Simulation summary

Q: What does DFT (PBEsol) give for hafnium oxide (#137) (at 5 gigapascals)?
A: The calculated smallest direct gap is 4.744 eV.
Measurements on HfO2 (phase not stated) at ambient pressure find a smallest direct gap of 5.9 eV.

Q: What does PBEsol0 give for Si3H (#164) (ε_biax = +1% in the (0001) plane)?
A: The calculated smallest direct gap is 2.661 eV.

Task: estimate the HSE06 hybrid DFT result for Cd2SeTe (#156) (+3% (0001) biaxial strain, out-of-plane dimension fixed).
Answer: calculated smallest direct gap 0.982 eV

Task: estimate the HSE06@PBE result for HgCd5Te6 (#8).
Answer: calculated smallest direct gap 1.079 eV

Task: estimate the HSE06@PBE result for sodium selenite (#150) (ε_biax = +2.25% in the (0001) plane).
Answer: calculated smallest direct gap 5.698 eV

Task: estimate the LAK result for GaAl5Sb6 (#6) (+1.12% [010]/[100] shear strain).
Answer: calculated smallest direct gap 1.358 eV

Q: What does LAK give for Li7TaSe6 (#146)?
A: The calculated smallest direct gap is 1.240 eV.

Q: What does DFT (PBEsol) give for a sheet of WSeS?
A: The calculated smallest direct gap is 1.648 eV.